DFT results

compound  symmetry  method  shear modulus μ [GPa]  Young's modulus (Y) [GPa]
NiAl2Te4  R-3m  r2SCAN+rVV10  19  47
PbPtTe  P213  DFT (r2SCAN)  43  111
CeThO4  I41/amd  r2SCAN+rVV10  86  226
CsKCuPO4  P212121  DFT (r2SCAN)  12  29
Ga7AlO12  P-1  DFT (r2SCAN)  84  218
TiSiSe  P4/nmm  DFT (r2SCAN)  45  105
VW4Ge3  I4/mcm  DFT (r2SCAN)  111  290
Ba2PtAu2  Cmcm  DFT (r2SCAN)  18  47
RbKTl2Te4  I422  r2SCAN+rVV10  12  30
BeV2O6  P43212  r2SCAN+U  17  19
RbCr3O5  P21/m  DFT (r2SCAN)  68  171
BeAl2Si2O8  I41/acd  DFT (r2SCAN)  141  350
KNi16Be12HgSe4  P4/mmm  DFT (r2SCAN)  41  102
Nb2Ni3Pd3  P21/m  DFT (r2SCAN)  88  233
Tl2S  P31m  DFT (r2SCAN)  9  22
MnVO2  R-3m  r2SCAN+U  73  193